First-principles data

Crystal	Symmetry	Case	Method	Result
rhombohedral Mg3IrO6	#148	-	hybrid DFT (HSE06)	calculated Eg^dir 1.94 eV
tetragonal HgZnGe2P4	#82	-	r2SCAN+rVV10	density 5.32 g/cc; energy above the lowest-energy combination of other phases 11 meV atom⁻¹; cohesive energy of the solid 3.23 eV/atom
cubic Ba2MgMoO6	#225	-	DFT (r2SCAN)	density 6.14 g/cc; energy above the lowest-energy combination of other phases -38 meV atom⁻¹; cohesive energy of the solid 5.74 eV/atom
tetragonal CuO	#131	-	r2SCAN+U+rVV10	calculated electronic band gap 1.07 eV
KSrCaNF2	R3m	-	DFT (r2SCAN)	total magnetic moment per atom 0.00 μB/atom
hexagonal RuZn3	#194	(10-10) surface	RPBE	E_ads(H) from RPBE -0.33 eV; E_ads(S) from RPBE -0.85 eV; RPBE adsorption energy of H relative to that of S 0.52 eV
tetragonal TiV2Tc2	#123	-	DFT (r2SCAN)	G-modulus 104 GPa; Young's modulus (Y) 271 GPa
orthorhombic TiV2O4	#65	-	DFT (r2SCAN)	total magnetic moment per atom 0.00 μB/atom